DFT results

LDA predicts that rhombohedral InCdSbSe (space group R3m, no. 160) has a calculated HOMO-LUMO energy gap ΔEHL of 0.000 eV.
vdW-DF3-opt1 gives 4H-germanium (space group P6_3/mmc, no. 194) (remark: doubtful: the k-points may have missed a band edge, or a crossing of bands) a calculated HOMO-LUMO energy gap ΔEHL of 0.073 eV.
SG4 predicts that hexagonal tungsten disilicide has a calculated HOMO-LUMO energy gap ΔEHL of 0.000 eV.
RS-DDH gives Al-site Mg (Mg_Al) (site 4 of 5) in monoclinic Al5In3N8 (space group Cm, no. 8) (1/10 substitution) a calculated HOMO-LUMO energy gap ΔEHL of 0.000 eV and a largest local spin magnetic moment μ_spin of 0.168 μB.